compound  case  functional  remark  mean reaction energy (from zero up to this coverage) [eV]
initially bare Pd(111), after adsorbing 22.9 F per nm²  reaction HF(g) → F(surface) + 1/2 H2(g), 0.79 nm² cell  r2SCAN+rVV10  this method missed its lab check; a rebuilt layer, which a real surface needn't reach; r2SCAN+rVV10's magnetism here may be an artefact  0.67
initially unpassivated GaN(10-10) with chlorine adsorbed to an areal density of 12.2 atoms/nm²  reaction Cl(g) → Cl(surface), 0.99 nm² surface cell  RPBE//r2SCAN+rVV10  not checked against measurements; a rebuilt layer, which a real surface needn't reach  -2.28